Ge4Se3Sn2Te3 in Cm
functional: DFT-LDA
remark: doubtful: it includes the strain energy of another functional's geometry
energy of mixing from SnGe2Te3 and SnGe2Se3 in the Cm structure: 13.46 meV/atom